## Nd2Ir7 (R-3m)
DFT-r2SCAN results
ε_2^inter(0.5 eV): 140
ε_2^inter(0.75 eV): 70
ε_2^inter(1 eV): 53
ε_2^inter(1.25 eV): 45
ε_2^inter(1.5 eV): 42
ε_2^inter(2 eV): 31